First-principles data

r2SCAN+D4 run on Cu2NbOCl4 (C2/m, No. 12) finished: net magnetic moment μ = 0.00 μB per atom
r2SCAN+rVV10 run on lead bismuth telluride PbBi2Te2 (P-3m1, No. 164) finished: density = 8.44 g/cm³, formation energy ΔEcp relative to the most competing phases = 7 meV/atom, cohesion energy = 2.92 eV/atom, N(EF) = 0.03 per eV per atom
r2SCAN run on iron nickel beryllium silicide FeNiBeSi (F-43m, No. 216) finished: density = 6.47 g/cm³, cohesion energy = 4.83 eV/atom, N(EF) = 0.319 per eV per atom
r2SCAN run on cesium strontium tungsten oxide Cs2Sr2W3O12 (P213, No. 198) finished: high-frequency dielectric constant ε∞ = 2.53, wavenumber of the lowest optical phonon at the Γ point = -39 cm⁻¹, frequency of the highest optical mode at the Γ point (LO–TO splitting included) = 975 cm⁻¹
r2SCAN run on Sn3SeS2 (P213) finished: cell volume per atom = 28.1 Å³/atom
PBEsol run on CuPH (P4/nmm, No. 129) finished: formation energy per atom = 0.05 eV/atom
r2SCAN+rVV10 run on K3P4F3 (P2/m, No. 10) finished: formation energy per atom = -1.71 eV/atom
r2SCAN+rVV10 run on actinium tin chloride Ac2SnCl2 (P-3m1, No. 164) finished: formation energy per atom = -1.98 eV/atom
r2SCAN+rVV10 run on YB2C2 (P4/mbm, No. 127) finished: density = 4.41 g/cm³, formation energy ΔEcp relative to the most competing phases = -50 meV/atom, cohesion energy = 7.03 eV/atom, N(EF) = 0.18 per eV per atom
r2SCAN+rVV10 run on barium gallium tin hydride Ba2GaSn3H (P3m1, No. 156) finished: density = 5.80 g/cm³, formation energy ΔEcp relative to the most competing phases = 8 meV/atom, cohesion energy = 3.56 eV/atom
PBE run on ScPt4Ag4 (I4/mmm) finished: density = 13.78 g/cm³, formation energy ΔEcp relative to the most competing phases = 157 meV/atom, cohesion energy = 4.36 eV/atom, N(EF) = 0.36 per eV per atom
r2SCAN, at 300 K with vibrations run on holmium chromium oxide Ho2CrO6 (P21/m, No. 11) finished: vibrationally corrected r²SCAN volume at room temperature = 13.19 Å³/atom
r2SCAN+rVV10, from the optical spectrum run on thallium copper telluride TlCu4Te4 (C2/m, No. 12) finished: ħω_p (Drude) = 3.83 eV
a learned potential, harmonic, on a structure that the potential relaxed and DFT didn't run on Cs4(N3)3Br (Im-3, No. 204) finished: wavenumber of the lowest-lying q = 0 optical phonon computed with an ML potential (negative for an unstable mode) = 35 cm⁻¹, highest zone-centre mode wavenumber from an ML force field neglecting LO/TO splitting = 2063 cm⁻¹, lowest vibrational wavenumber among modes that double the unit cell (machine-learned force field, negative when imaginary) = 32 cm⁻¹, frequency of the most unstable phonon mode with a machine-learned interatomic potential (negative, or 0 if all modes are stable) = 0 cm⁻¹, phonon ω_max (MLIP) = 2095 cm⁻¹, average vibrational frequency calculated with a machine-learned force field = 407 cm⁻¹
HSE06 run on K4HgSb2 (R-3m) finished: cell volume per atom = 45.2 Å³/atom
r2SCAN+rVV10 run on potassium platinum hydride K2PtH4 (I4/mmm, No. 139), NM calculation finished: density = 3.73 g/cm³, cohesion energy = 2.94 eV/atom